First-principles data

| Crystal | System | Theory | Remark | Removal energy at the easiest site found, with any ligands taken from the surface [eV] |
|---|---|---|---|---|
| AlN(10-10), with one NH2 on each top Al and one H on each top N, after adsorbing 2.2 HCl per nm² | removal of one surface atom as NH3(g), lateral cell area of 0.93 nm² | HSE06//r2SCAN+rVV10 | not checked against measurements; an upper bound | 0.60 |
| initially bare Si(100), with buckled dimers (p(2×2)), after adsorbing 3.4 Br per nm² | removal of one surface atom as SiBr(g), 1.18 nm² cell | r2SCAN+rVV10 | not checked against measurements; an upper bound | 6.08 |
| Ru(101̄0) slab, initially bare, with O surface coverage of 17.4 atoms per square nanometre | removal of one surface atom as RuO4(g), lateral cell area of 0.92 nm² | rev-vdW-DF2//r2SCAN+rVV10 | not checked against measurements; a rebuilt layer, which a real surface needn't reach; an upper bound; r2SCAN+rVV10's magnetism here may be an artefact | 5.28 |
| Si₀.₅Ge₀.₅(100)-(2×1), one H per dimer atom, with 6.5 H per nm² then replaced by Br | removal of one surface atom as GeBr4(g), lateral cell area of 1.23 nm² | RPBE//r2SCAN+rVV10 | not checked against measurements; an upper bound; one random arrangement of the alloy | 4.57 |
| β-Si₃N₄(101̄0) slab with 6.8 HCl adsorbed per nm² of its initially bare face | removal of one surface atom as NH3(g), lateral cell area of 1.32 nm² | RPBE//r2SCAN+rVV10 | not checked against measurements; a rebuilt layer, which a real surface needn't reach; an upper bound | 4.54 |
| HF-treated amorphous InGaZnO₄ (bare before treatment, 6.0 HF/nm² adsorbed) | removal of one surface atom as ZnF2(g), lateral cell area of 1.16 nm² | r2SCAN+rVV10 | not checked against measurements; a rebuilt layer, which a real surface needn't reach; an upper bound; one patch of a glass that a learned potential made | 4.33 |
| 4H-SiC(0001), with one H on each top Si atom, after adsorbing 6.1 O per nm² | removal of one surface atom as SiO(g), lateral cell area of 0.98 nm² | rev-vdW-DF2//r2SCAN+rVV10 | not checked against measurements; a rebuilt layer, which a real surface needn't reach; an upper bound; on the hexagonally stacked one of this polytype's two terraces; this coverage is unstable against its neighbours, or a lower structure was missed | 9.00 |
| initially bare rutile TiO2(110), after adsorbing 5.2 HBr per nm² | removal of one surface atom as H2O(g), 1.15 nm² cell | rev-vdW-DF2//r2SCAN+rVV10 | not checked against measurements; an upper bound; sensitive to the slab's thickness | 1.97 |